{"compound": "Na2Cu(AsO4)(CO3)", "space_group": "P21/m", "method": "DFT (r2SCAN)", "As 4p orbital occupancy per atom": 1.2, "VBM-referenced center of mass of the occupied As 4p partial DOS [eV]": -4.57, "O 2p orbital occupancy per atom": 4.9, "VBM-referenced center of mass of the occupied O 2p partial DOS [eV]": -2.65}
{"compound": "Mn2Cr13S20", "space_group": "P-1", "method": "DFT (r2SCAN)", "Mn 3d contribution to N(EF) in states per eV per Mn atom": 0.034, "Cr 3d contribution to N(EF) in states per eV per Cr atom": 0.22, "S 3p contribution to N(EF) in states per eV per S atom": 0.045}